Calculated properties

When Cu$_{2}$SbTe (P$\bar{6}$m2) is calculated with DFT (r2SCAN), the phonon resistivity ρ$_{ph}$ perpendicular to c at T = 300 K is 16.13 μΩ cm, the c-axis ρ$_{e}$-ph at 300 K is 13.33 μΩ cm, the electron-phonon coupling constant λ is 0.629 and the electronic MFP λ$_{e}$ (T = 300 K) is 6.564 nm. We ran PBEsol+SOC on GaCuPtMg (F$\bar{4}$3m) and found that its lowest Γ-point phonon frequency excluding acoustic modes (imaginary reported as negative) is 95.28 cm^-1.